- Ti3GeO8 (space group C222, #21): r²SCANh calculated bandgap energy 3.69 eV
- KPF6 (space group R-3): DD-r²SCANH calculated bandgap energy 14.74 eV
- Zr2PbCaO6 (space group Pmc21, #26): r²SCANh calculated bandgap energy 4.50 eV
- MgSnP2 (space group I-42d): DD-r²SCANH with spin-orbit coupling calculated bandgap energy 2.35 eV
- ordered Mg0.5Hg0.5S (space group Pmn21, #31): HSE06 hybrid DFT calculated bandgap energy 1.88 eV
- 3R-InAgO2: r2SCAN meta-GGA calculated bandgap energy 0.73 eV; vs lab value: band gap 2.0 eV
- Al2GaMn (space group I4/mmm, #139): r2SCAN meta-GGA calculated bandgap energy 0.00 eV
- Ru7Co (space group P-6m2, #187), no spin: r2SCAN meta-GGA calculated bandgap energy 0.00 eV